DFT results

[vdW-DF] RhAg2In [P4/mmm], neutral silver vacancy defect (Vac_Ag), 32-atom cell, from the pure elements (remark: doubtful: it includes the strain energy of another functional's geometry): E_form = 0.09 eV
[MACE-MPA-0 (machine-learned potential)] Cs2Ag2ZrS3Se [P1], neutral silver vacancy defect (Vac_Ag) (site 1 of 2), 36-atom cell, from the pure elements: E_form = 0.61 eV
[DFT-r2SCAN] Mg4BC [P3m1]: volume per atom = 14.7 Å3/atom
[rev-vdW-DF2] In3Ga3Se4Te2 [Cm] (remark: doubtful: the gap is so narrow that the bands may be inverted): conduction-band effective mass = 0.07 m_e
[r2SCAN+rVV10] ordered Ta0.5Nb0.5WS4 [P3m1], neutral lithium interstitial (Li_i), 36-atom cell: max. displacement of host atoms = 1.429 Å
[DFT-HSE06] Na3BrI2 [Immm], neutral sodium vacancy defect (Vac_Na) (site 2 of 2), 30-atom cell (remark: doubtful): cell spin magnetic moment = 1 μ_B
[DFT-r2SCAN] Y5Au4Al(110) slab [P4/mmm], 10.1 Å film: surface energy per unit area = 1.09 J m⁻²
[r2SCAN+rVV10] MgRu2Ge2 [I4/mmm], manganese dopant on a ruthenium site (Mn_Ru), 1 in 10: electronic DOS in a window of about ±0.4 eV centered on the Fermi energy = 0.405 states/eV per atom, spin polarization around the Fermi energy = -8.23 %, cell spin magnetic moment = 3.364 μ_B, maximum local spin moment = 3.640 μ_B